DFT results

r²SCAN gives the Pt_Si–O_i complex in silicon (Si) (charge 0, Cs symmetry, local vibrational mode: the 2nd highest of 2, mostly of atoms other than the defect's O) a harmonic wavenumber of 601 cm-1 and a harmonic wavenumber (64-site cell, one k-point) of 596 cm-1.

rev-vdW-DF2 predicts that the band of the Si-O stretch of OH bonded to Si (mixed with the motion of the slab's own bonds; the higher in wavenumber of 2 such; one mode per cell) at the reacting site before the step O-Hf(C5H5)(NMe2)2* → O-HfH(C5H5)(NMe2)* + MeN=CH2 (earlier: HfCp(NMe2)3 binds at O-H and loses NMe2 as HNMe2) on alpha-cristobalite SiO2 (101) surface carrying 4.9 × 10¹⁴ single silanols/cm² (cell area 1.6 nm²) (remark: such values missed their lab check in r2SCAN+rVV10) has a harmonic wavenumber of 946 cm-1.

r²SCAN predicts that the C_Si–C_Si complex in β-silicon nitride (charge -2, Cs symmetry, local vibrational mode: the 3rd highest of 3 found about its light atoms, in a phonon gap) (remark: its lab check passed, but had no case like this; further local modes may be missing; may lie within the host's longitudinal optical band) has a harmonic wavenumber of 769 cm-1, a harmonic wavenumber (84-site cell, one k-point) of 761 cm-1 and a harmonic wavenumber (¹³C in place of ¹²C at both of the defect's C) of 762 cm-1.